| formula | system | theory | remark | result |
|---|---|---|---|---|
| bare TiN(100) | reaction C12H28NSi* → CH3* + C11H25NSi* at a full inhibitor layer of (dimethylamino)dimethyl(octyl)silane (bound by SiMe2(nOct)(NMe2) → SiC12H28N* + ½ H2; 1.1 per nm²), 1.78 nm² cell | optB88-vdW//r2SCAN+rVV10 | r2SCAN+rVV10 missed its lab check on layers' densities and losses; a higher saddle may lie on the way; the saddle may be that of another motion | energy barrier to reaction 1.91 eV |
| F-terminated amorphous HfO2 (6.7 F nm⁻²) | reaction Ru(tmm)(CO)3 → Ru(tmm)(CO)2* + CO (Ru(tmm)(CO)3 = tricarbonyl(trimethylenemethane)ruthenium), 1.19 nm² surface unit cell | rev-vdW-DF2//r2SCAN+rVV10 | r2SCAN+rVV10 missed its lab check on barriers; one patch of a glass that a learned potential made; the slab has a lower form | activation barrier relative to the adsorbed state 1.70 eV; ETS − E(separated reactants) 0.90 eV |
| SiO2(101) (α-cristobalite, 4.9 Si-H/nm²) | reaction Si-H* + HfCp(NMe2)3 → Si-NMe2* + HfH(C5H5)(NMe2)2 (HfCp(NMe2)3 = (cyclopentadienyl)tris(dimethylamido)hafnium), 1.63 nm² surface unit cell | optB88-vdW//r2SCAN+rVV10 | r2SCAN+rVV10 missed its lab check on barriers | activation barrier relative to the adsorbed state 0.86 eV; ETS − E(separated reactants) 0.02 eV |